* antimony nitride (SbN) [Cmc21, no. 36]: r²SCAN+rVV10 magnetic moment 0.00 μB per atom
* (221)-oriented Fe5Ga3 surface [Cmmm, no. 65]: r2SCAN surface energy σ 1.52 J m-2